Simulation summary

DFT-LDA predicts that rock-salt neodymium(III) nitride has a net spin moment of 1.49 μB per atom. Experiment gives it a saturation moment per atom of 1.55 μB (NaCl type, 0 K).
GGA-PBEsol gives AlCTaTi (space group P-3m1, trigonal) a cell length a of 3.057 Å and a c-axis length of 13.75 Å.
MACE-MPA-0 (machine-learned potential) predicts that a neutral Ni-site vacancy in CoNiPt (space group P3m1, trigonal) (27 atoms per supercell, pure elements as reference) has an energy of formation of 1.53 eV.
PET-OMat-S (machine-learned potential) gives NiSi4Ti (space group R-3m, rhombohedral) an atomic volume of 14.8 Å3/atom.
RPBE gives a (110)-oriented NbSi4Ti surface (space group F222, orthorhombic) (thickness t = 8.3 Å) a density of states N(E) averaged over approximately E_F ± 0.2 eV of 0.536 states/eV per atom.
r²SCAN+D4 gives a nanosheet of BiSbSe2Te (space group R3m, rhombohedral) (1-layer) an E_vac − E_CBM of 4.58 eV.
GGA-PBEsol gives a Ga substitutional on Ni (6-fold site) in trinickel tetrasulfide (Ni3S4) (space group I41/amd, tetragonal) (1 in every 12 substituted) a substitution energy of 0.00 eV.
GGA-PBE predicts that a F substitutional on O in lithium chromite (LiCrO2) (space group C2/m, monoclinic) (1 in every 16 substituted) has a total spin moment m_s of the cell of 1 μ_B and a largest on-site spin moment of 2.509 μ_B.
GGA-PBE predicts that the (001) surface of titanium(IV) oxide (TiO2) (space group Pnma, orthorhombic) (thickness t = 9.1 Å) has a mean nearest-neighbour distance of 1.861 Å, a distance between the top and bottom atomic planes of the slab of 7.747 Å and a minimum nearest-neighbour distance of 1.807 Å.
PBEsol+D3 gives a sheet of 4H-SnS2 (space group P63mc) (3 layers) an electron effective mass m* of 0.34 mₑ.
GGA-PBEsol predicts that neutral Mg on the Zn site (site 3 of 4) in MgO3Zn2 (space group P3m1, trigonal) (36 atoms per supercell, pure elements as reference) has an energy of formation of -2.46 eV.
HSE gives magnesium selenate (MgSeO4) (space group Cmcm, orthorhombic) a computed band gap E_g of 4.87 eV.